Calculated properties

Crystal; Symmetry; System; Functional; Result
TaNb2TiC4; P2/m; [100]–[010] shear strain: +2.4%; MACE-MPA-0 (machine-learned potential); "energy relative to the unstrained cell 3.947 meV/atom; shear stress 4.770 GPa"
In2PbC; P63/mmc; -; hybrid DFT (HSE06); volume 20.8 Å³ per atom
UPt2In; I4/mmm; -; DFT (r2SCAN); computed band gap 0.00 eV
Cu21Ir2Al; P2/m; -; HSE12; volume 12.3 Å³ per atom